DFT results

The reaction Sr-O + NH3 → Sr-NH2 + H-O of one molecule with one Sr-O bond in a-SrTiO₃ (at one 2.5 Å bond picked as typical, with the attacked Sr bonded to 8 O, and the leaving O to 1 Ti and 4 Sr at angles of 87°, 95°, 104° and 105° to the bond, with the molecule beside it, before it reacts) was studied in r2SCAN+rVV10 (remark: a learned potential made the glass; other bonds change too), where its Bader charge of the attacked Sr equals 1.60 e, its Bader charge of the leaving O equals -1.31 e, its Bader charge of the molecule's N equals -1.40 e and its Bader charge of the transferred H equals 0.44 e.